Within r²SCAN, a Be atom occupying a Ga lattice site complexed with a F atom occupying a N lattice site in wurtzite GaN (P6<sub>3</sub>mc, #186) (in the q = +1 charge state) (remark: such values missed their lab check, which had only other elements) is found to have an initial-state Ga 2p core-level shift (CLS) in binding energy vs. pristine bulk, mean over 2 atoms 2.7 Å from the defect centre of 1.10 eV, a Ga 2p E<sub>B</sub>(defective) − E<sub>B</sub>(pristine) in the initial-state picture for an atom 2.8 Å from the defect centre of 1.09 eV, an initial-state Ga 2p core-level shift (CLS) in binding energy vs. pristine bulk, mean over 2 atoms 3.7 Å from the defect centre of 0.19 eV and an initial-state Ga 2p core-level shift (CLS) in binding energy vs. pristine bulk, mean over 2 atoms 3.9 Å from the defect centre of 0.22 eV.